Simulation summary

According to r2SCAN+rVV10, an isolated slab with 8 metal-atom layers built from bulk P21/c Hf0.5Zr0.5O2 in the (011) orientation (alternating Hf and Zr planes, 2×1 supercell, clean surfaces) (remark: not checked against measurements) has a spacing between cation layers 1 and 2 (counted from the surface, mean of both faces) of 1.269 Å, a spacing between cation layers 2 and 3 (counted from the surface, mean of both faces) of 2.273 Å, a spacing between cation layers 3 and 4 (counted from the surface, mean of both faces) of 1.484 Å and a spacing between cation layers 4 and 5 (counted from the surface, mean of both faces) of 2.180 Å.
According to r2SCAN+rVV10, an isolated slab with 3 metal-atom layers built from bulk P21/c HfO2 in the (101) orientation (uncovered surfaces) (remark: not checked against measurements; the film left that phase as it relaxed, and what it became depends on the search) has a spacing between cation layers 1 and 2 (counted from the surface, mean of both faces) of 1.498 Å.
According to r2SCAN+rVV10, a free-standing (211) slab of antipolar orthorhombic (Pbca) ZrO2 with 5 cation layers (indexed with a = 10.1 Å, b = 5.3 Å, c = 5.1 Å, coverage of 8 H2O per 91 Å² on each surface) (remark: not checked against measurements) has a spacing between cation layers 1 and 2 (counted from the surface, mean of both faces) of 2.952 Å and a spacing between cation layers 2 and 3 (counted from the surface, mean of both faces) of 2.962 Å.